DFT results

compound & symmetry & case & method & result \\
\hline
BiAlZn2O6 & No. 146 & - & MACE-MPA-0 (machine-learned potential) & elastic constant C44 19.54 GPa; Poisson's ratio (Hill average) 0.381; longitudinal speed of sound in a polycrystal 5.398 km/s; transverse speed of sound in a polycrystal 2.370 km/s; elastic Debye temperature 354.8 K \\
PH2F3 & Cmcm & at 1.5 GPa & RS-DDH & calculated band gap 11.48 eV \\